DFT results

compound; symmetry; system; functional; remark; result
Ca2 Cu1 Fe1 O3 Se1(100); P4/nmm, No. 129; 7.6 Å slab; DFT-r2SCAN; -; net magnetic moment 0.61 μB/atom
Ca1 Cl2 O4; -; neutral Ca-site vacancy (V_{Ca}) in a sheet, supercell of 28 atoms; DFT-PBEsol; -; work function 4.61 eV
Ag1 Br2 Cl2 Li1 Tl2; Pmm2, No. 25; -; DFT-r2SCAN; -; formation energy -1.17 eV/atom
Cd4Sn5GeO16; P-1; neutral O vacancy (site 4 of 8), 52-atom cell, from the pure elements; DFT-HSE06; -; formation energy 3.37 eV
In4 Mg5 Pd4; P-1, No. 2; neutral Pd-site vacancy (V_{Pd}), 26-atom supercell, referenced to the pure elements; DFT-r2SCAN; -; formation energy 1.43 eV
Mg2 O4 V1; Fd-3m, No. 227; Pb incorporated on the vanadium sublattice (Pb_{V}), 1 out of 4; DFT-PBEsol; -; "lattice constant a 8.499 Å; mean distance from the doped site to its 4 nearest neighbours 2.172 Å; change in volume per atom 6.293 %"
Ba1 Hf4 S8; R-3m, No. 166; -; DFT-HSE06; -; density of states within about 0.4 eV of the Fermi level 0.288 states/eV per atom
Sb4Te3; C2/m; I substituting for Te (site 2 of 3), 1 in 18; r2SCAN+D3(BJ); -; "lattice constant a 7.492 Å; lattice constant b 4.346 Å; lattice constant c 27.85 Å; mean distance from the doped site to its 3 nearest neighbours 3.242 Å; change in volume per atom 0.579 %"
Ag1 Ir2 Mg3(110); P4/mmm, No. 123; 9.0 Å slab; MS-PBEl; -; density of states within about 0.2 eV of the Fermi level 0.498 states/eV per atom
Ca1 In3 Sc2; P4/mmm, No. 123; La incorporated on the Ca sublattice (La_{Ca}), 1 out of 4; DFT (LDA); -; density of states within about 0.4 eV of the Fermi level 0.718 states/eV per atom
Hf9Zr13Ta2N24; P3; far pair; r2SCAN+SOC; doubtful: it includes the strain energy of another functional's geometry; interaction energy of the pair (negative for attraction) -0.042 eV
C14 Laves phase KAg2(10-10); -; 5.0 Å slab; DFT-r2SCAN; -; "mean distance to the nearest neighbour 3.022 Å; distance between the film's outermost nuclei 4.182 Å; shortest distance between two atoms 2.729 Å"
ordered Mg0.4Zn0.6Se0.8Te0.2; R3m, No. 160; neutral Te-on-Se antisite defect (Te_{Se}) (site 4 of 4), supercell of 40 atoms; DD-r2SCANH; -; "calculated widest gap near the Fermi level 2.160 eV; calculated gap between filled and empty levels 2.160 eV"
orthorhombic TiPd martensite; -; -; DFT-HSE06; -; density of states within about 0.4 eV of the Fermi level 0.772 states/eV per atom
Mn1 Ti1 W2; P4/nmm, No. 129; -; MACE-MPA-0 (machine-learned potential); -; formation energy -0.12 eV/atom
Sc2AlSi2; P4/mbm; neutral Si-on-Sc antisite, 30-atom cell; HSEsol; -; density of states within about 0.4 eV of the Fermi level 0.300 states/eV per atom